First-principles data

r2SCAN+rVV10 gives P63/mmc Mo2GaC(0001) on P63/mmc WS2(0001) a shortest interatomic distance across the interface of 2.42 angstrom and an interfacial dipole shift of 0.323 eV.
r2SCAN+rVV10 with HSE06 band edges gives the monoclinic niobium pentoxide (001)/monoclinic bismuth vanadate (110) heterojunction a valence band offset Ev(film) − Ev(substrate) of -1.31 eV and a conduction band offset Ec(film) − Ec(substrate) of -0.341 eV.
r2SCAN+rVV10 with HSE06 band edges predicts that I4/mmm Na4OI2(001) on I-42d AgInTe2(001) has a valence band offset Ev(film) − Ev(substrate) of 0.156 eV and a conduction band offset Ec(film) − Ec(substrate) of 3.08 eV.
r2SCAN+rVV10 predicts that Fm-3m Pb(100) on Fm-3m Cu(100) has an ideal work of separation of 2.00 J m-2, a shortest interatomic distance across the interface of 2.83 angstrom and an interfacial contact potential of -0.718 eV.
r2SCAN gives BaSnSi3O9 [P-6c2] a net spin moment of 0.00 μ_B/atom.
r2SCAN+rVV10 with HSE06 band edges gives the tetragonal manganese(II) fluoride (100)/monoclinic niobium pentoxide (001) heterojunction a valence band offset Ev(film) − Ev(substrate) of 0.894 eV and a conduction band offset Ec(film) − Ec(substrate) of 1.60 eV.
r2SCAN+rVV10 predicts that trigonal tin diselenide (0001) with a tetragonal CoPt(100) overlayer has a shortest interatomic distance across the interface of 2.29 angstrom and an interfacial dipole shift of -0.833 eV.
r2SCAN+rVV10 gives orthorhombic AlGaN₂(010) [wurtzite (10-10)] with a hexagonal lanthanum(0001) overlayer (remark: this method failed a lab check: work of separation) an ideal work of separation of 2.59 J m-2.
r2SCAN+rVV10 gives I4/mcm Ni2B(101) on P-6m2 WC(10-10) an ideal work of separation of 4.56 J m-2, a shortest interatomic distance across the interface of 1.65 angstrom and an interfacial contact potential of -0.511 eV.
r2SCAN+rVV10 predicts that orthorhombic zirconia(100) with a hexagonal niobium digermanide (101̄1) overlayer has a shortest interatomic distance across the interface of 2.03 angstrom and an interfacial dipole shift of -0.238 eV.
r2SCAN+rVV10 with HSE06 band edges gives the cubic magnesium phosphide (100)/tetragonal barium titanate (100) heterojunction a valence band offset Ev(film) − Ev(substrate) of 2.76 eV and a conduction band offset Ec(film) − Ec(substrate) of 1.71 eV.
r2SCAN+rVV10 with HSE06 band edges gives the rhombohedral CuRhO₂(011̄2)/titanium dioxide (100) (P4₂/mnm) heterojunction a valence band offset Ev(film) − Ev(substrate) of 1.61 eV and a conduction band offset Ec(film) − Ec(substrate) of 0.528 eV.